Calculated properties

When an O atom (bonded to 1 In and 2 Ga at 1.83 to 2.16 Å) in amorphous InGaZnO4 of low density (4.75 g/cm³) (defect-free, quenched sample 3) is calculated with r2SCAN with semicore states (remark: such values missed their lab check; a learned potential made the glass), the C_Q(¹⁷O) is 5.95 MHz.
We ran LAK on r2SCAN geometries on an O atom (bonded to 3 In and 1 Zn; 2.48 Å from the defect) at interstitial H (charge +1; as a hydroxyl; nearest metals In at 2.5 Å, In at 2.7 Å, In at 2.7 Å, In at 2.7 Å and Zn at 2.7 Å) in amorphous InGaZnO_x (In/Ga/Zn molar ratio 2/2/1) (remark: such values missed their lab check; a learned potential made the glass; includes a lasting rearrangement of the glass) and found that its C_Q(¹⁷O) is 1.28 MHz.
When an O atom (bonded to 2 In and 1 Zn; 2.93 Å from the defect) at an O vacancy holding one H (charge -1; as H on metal; the missing O was bonded to 1 In, 1 Ga and 2 Zn; nearest metals Ga at 1.7 Å, Zn at 2.1 Å, In at 2.5 Å, Zn at 2.9 Å and Zn at 3.5 Å) in amorphous InGaZnO_x (In/Ga/Zn molar ratio 4/2/3) is calculated with HSE06 on r2SCAN geometries (remark: such values missed their lab check; a learned potential made the glass; it may ionize in a larger cell; metals trap two of the electrons, and in HSE06 such forms are almost never as stable as charge +1), the C_Q(¹⁷O) is 4.12 MHz.
When an O atom (bonded to 1 In and 3 Zn; 2.44 Å from the defect) at interstitial H (charge -1; as a hydroxyl; nearest metals Zn at 2.4 Å, Zn at 2.4 Å, Zn at 2.6 Å, Zn at 2.8 Å and Zn at 2.9 Å) in a-In-Zn-O (cation ratio In:Zn = 1:5) is calculated with HSE06 on r2SCAN geometries (remark: such values missed their lab check; a learned potential made the glass; it may ionize in a larger cell; metals trap two of the electrons, and in HSE06 such forms are almost never as stable as charge +1; includes a lasting rearrangement of the glass; the sign means little, as η is near 1), the C_Q(¹⁷O) is -2.55 MHz.
When an O atom (bonded to 1 In and 2 Ga; 3.11 Å from the defect) at an O vacancy holding two H (charge 0; as two H on metals; the missing O was bonded to 1 In and 3 Zn; nearest metals Zn at 1.8 Å, In at 2.1 Å, Zn at 2.1 Å, Zn at 2.6 Å and Zn at 3.5 Å) in amorphous In-Ga-Zn oxide (In:Ga:Zn = 1:1:2) is calculated with HSE06 on r2SCAN geometries (remark: such values missed their lab check; a learned potential made the glass), the C_Q(¹⁷O) is -4.34 MHz.
We ran HSE06 on r2SCAN geometries on an O atom (bonded to 3 In and 1 Ga at 1.92 to 2.45 Å) in amorphous InGaZnO_x (In/Ga/Zn molar ratio 2/1/1) (defect-free, quenched sample 3) (remark: such values missed their lab check; a learned potential made the glass) and found that its C_Q(¹⁷O) is 1.90 MHz.
When an O atom (bonded to 3 In; 2.63 Å from the defect) at interstitial H (charge -1; as H on metal; nearest metals Zn at 1.6 Å, In at 2.1 Å, In at 3.1 Å, In at 3.6 Å and Zn at 3.6 Å) in a-In-Zn-O (cation ratio In:Zn = 2:1) is calculated with LAK on r2SCAN geometries (remark: such values missed their lab check; a learned potential made the glass; usually not the lowest form at this charge), the C_Q(¹⁷O) is 3.91 MHz.
When an O atom (bonded to 1 In and 3 Zn at 1.99 to 2.22 Å) in a-In-Zn-O (cation ratio In:Zn = 1:3) (defect-free, quenched sample 3) is calculated with HSE06 on r2SCAN geometries (remark: such values missed their lab check; a learned potential made the glass), the C_Q(¹⁷O) is -1.82 MHz.